First-principles data

Crystal	Space group	Method	Result
CsCuCdF$_6$ (cesium copper cadmium fluoride)	Imma	r²SCAN shifted to the HSE06 gap	photon energy at which the direct absorption coefficient reaches 1 μm⁻¹ 3.36 eV; theoretical excess of the optical onset over the energy gap 0.26 eV; photon energy at which the direct absorption coefficient reaches 10 μm⁻¹ 3.68 eV; optical absorption coefficient for vertical transitions at a wavelength of 589 nm 0.00 per μm; photovoltaic efficiency limit of a 0.5 μm film from direct optical transitions 2.0 %
intermetallic Mg$_3$Ni$_2$Pd	P4/mmm	r²SCAN	bare Drude plasma energy 5.97 eV; lowest-energy plasmon 14.36 eV; localised surface plasmon Q factor (−ε$_1$/ε$_2$) for 633 nm light 0.72; solar absorptance of an opaque sample 32 %; daylight transmittance of a 10 nm film 37 %; spectral width of the indefinite-permittivity range 0.00 eV
Sc$_3$PS$_2$	P$\bar{3}$m1	r²SCAN	bare plasma frequency ω$_{pl}$ 5.48 eV; v$_F$,rms 6.80 ×10⁵ m/s; ρ$_{0λ}$ product 11.8 ×10⁻¹⁶ Ω m²; lowest plasma frequency ω$_p$ 5.46 eV; ω$_p$,max 5.49 eV; best-axis ρλ 11.7 ×10⁻¹⁶ Ω m²
intermetallic Mn$_2$Pd$_8$Pt	C2/m	r²SCAN	magnitude of the spin contribution to the manganese magnetic moment in the presence of SOC 4.13 μ_B
Bi$_2$ZnF$_8$ (bismuth zinc fluoride)	C2/m	r²SCAN	elastic constant C$_{46}$ 12.1 GPa
cubic rubidium hexafluorotitanate	-	r²SCAN	mean net atomic charge of Rb from Bader analysis 0.93 e; mean net atomic charge of Ti from Bader analysis 2.52 e; mean net atomic charge of F from Bader analysis -0.73 e
Pa(SO$_4$)$_2$F	P$\bar{3}$m1	r²SCAN shifted to the HSE06 gap	n$_∞$ 1.91; clamped-ion dielectric permittivity ε(∞) 3.66; real refractive index (589 nm) 1.98; long-wavelength Δn 0.095; optical anisotropy Δn (589 nm) 0.123; Abbe value 15
ZrPtSn	F-43m	r²SCAN	VB1–VB2 splitting 0.00 eV